Calculations on the (01$\bar{1}$) facet of Nb$_{2}$Se$_{9}$ (P$\bar{1}$) with r²SCAN+rVV10 yield an ionization potential (IP) of 5.0 eV.
Calculations on the (001) facet of Ba$_{5}$Nb$_{2}$O$_{9}$(O$_{2}$) (C2/c) with r²SCAN yield an ionization potential (IP) of 2.8 eV.
Calculations on the (101) facet of strontium chromite (SrCrO$_{3}$) (P4/mmm) with r²SCAN yield an ionization potential (IP) of 4.3 eV.
With r²SCAN, we obtain for the (310) surface of K3Na(SeO4)2 (C2/c) an ionization potential (IP) of 6.8 eV.
Calculations on the (110) facet of Na$_{4}$SnSe$_{4}$ (P$\bar{4}$2$_{1}$c) with r²SCAN+rVV10 yield an ionization potential (IP) of 4.9 eV.
Calculations on the (100) facet of perovskite HoGaO$_{3}$ with r²SCAN (remark: 4f levels left out) yield an ionization potential (IP) of 6.5 eV.
Calculations on the (011) facet of MgGaBO$_{4}$ (Imma) with r²SCAN yield an ionization potential (IP) of 5.4 eV.
With r²SCAN, we obtain for the (001) surface of ThP2O7 (P21) an ionization potential (IP) of 7.9 eV.